DFT results

With DFT (r2SCAN), we obtain for vanadium (V, which isn't a vacancy) on Ga's site in beta-Ga2O3 in C2/m (on the Ga site with 6 O neighbours at a mean 2.00 Å, net spin 0 μB at charge +2 and 1 μB at charge +1, in a metastable form at charge +2) a total mass-weighted distortion ΔQ (+2/+1) of 2.28 amu^½ Å and a largest single-atom relaxation between charge states +2 and +1 of 0.12 Å.